DFT results

Ca2Ni3Rh [R-3m] was studied in DFT-r2SCAN, where its D(E_F) equals 0.53 per eV per atom.
TaNi15Ge4 [P4/mmm] was studied in DFT-r2SCAN, where its V_zz(Ta) equals 5.02 ×10²¹ V/m², its (V_xx − V_yy)/V_zz at the Ta site equals 0.00, its magnitude of the Ta quadrupole coupling constant equals 385 MHz and its highest Ta NQR frequency equals 82.5 MHz.